DFT results

[PBEsol+DMFT] spinel Ni2GeO4, As replacing Ge, 1 out of 4: largest long-lived d-shell local moment in the paramagnetic state = 1.871 μB, maximum equal-time d-shell moment = 1.907 μB
[PBEsol+DMFT] HgMnO3 (R-3), neutral Hg-site vacancy, periodic cell with 40 atoms: largest long-lived d-shell local moment in the paramagnetic state = 2.900 μB, maximum equal-time d-shell moment = 3.121 μB
[PBEsol+DMFT] Mn5ZnGa2 (I4/mmm): largest long-lived d-shell local moment in the paramagnetic state = 2.402 μB, maximum equal-time d-shell moment = 2.901 μB
[PBEsol+DMFT] Ti2SnPtSe8 (C2/m), freestanding sheet, 1 ML: largest long-lived d-shell local moment in the paramagnetic state = 0.061 μB, maximum equal-time d-shell moment = 1.446 μB
[PBEsol+DMFT] TiAl (I41/amd), (001) face, 6.6 Å thick film: largest long-lived d-shell local moment in the paramagnetic state = 0.494 μB, maximum equal-time d-shell moment = 1.737 μB, quasi-particle mass in units of the bare band mass = 1.340
[PBEsol+DMFT] Hf3Mn2Ag (P4/mmm), (110) surface, 6.6 Å film: largest long-lived d-shell local moment in the paramagnetic state = 1.420 μB, maximum equal-time d-shell moment = 2.353 μB, quasi-particle mass in units of the bare band mass = 1.977
[PBEsol+DMFT] MnFe3Co2SnSi (P-4m2): largest long-lived d-shell local moment in the paramagnetic state = 2.838 μB, maximum equal-time d-shell moment = 3.150 μB
[PBEsol+DMFT] WVS3Se (Imm2), neutral W vacancy, 24-atom cell: largest long-lived d-shell local moment in the paramagnetic state = 0.492 μB, maximum equal-time d-shell moment = 1.833 μB
[PBEsol+DMFT] LiMnO2 (Fddd), Pb substituting for Li, 1 in 8: largest long-lived d-shell local moment in the paramagnetic state = 4.824 μB, maximum equal-time d-shell moment = 4.842 μB
[PBEsol+DMFT] TaNb4CN4 (I4mm), (110) face, 6.6 Å thick film: largest long-lived d-shell local moment in the paramagnetic state = 0.131 μB, maximum equal-time d-shell moment = 1.645 μB, quasi-particle mass in units of the bare band mass = 1.085
[PBEsol+DMFT] LaCrO4 (P21/c): largest long-lived d-shell local moment in the paramagnetic state = 1.043 μB, maximum equal-time d-shell moment = 1.823 μB
[PBEsol+DMFT] Ru2PtAl3 (Cmmm): largest long-lived d-shell local moment in the paramagnetic state = 0.055 μB, maximum equal-time d-shell moment = 1.355 μB, quasi-particle mass in units of the bare band mass = 1.089
[PBEsol+DMFT] Sr2IrO3, (100)-cut slab, ~7 Å thick, indexed on the ordered crystal's axes, outermost Ir replaced by Co: largest long-lived d-shell local moment in the paramagnetic state = 2.473 μB, maximum equal-time d-shell moment = 2.605 μB
[PBEsol+DMFT] LiFeSi2O6 (C2/c), (110) surface, 12.6 Å film (remark: not the ground state): largest long-lived d-shell local moment in the paramagnetic state = 4.727 μB, maximum equal-time d-shell moment = 4.752 μB
[PBEsol+DMFT] L12 Fe3Pt (Pm-3m): largest long-lived d-shell local moment in the paramagnetic state = 1.920 μB, maximum equal-time d-shell moment = 2.465 μB
[PBEsol+DMFT] NiRu2Cu2Al5 (Cm): largest long-lived d-shell local moment in the paramagnetic state = 0.086 μB, maximum equal-time d-shell moment = 1.390 μB, quasi-particle mass in units of the bare band mass = 1.129